Calculated properties

Compound & Space group & System & Functional & Theoretical band gap E_g [eV] \\
\hline
orthorhombic GaPd2Y (100) & Pnma, no. 62 & t_film = 7.3 Å & HSE06 & 0.00 \\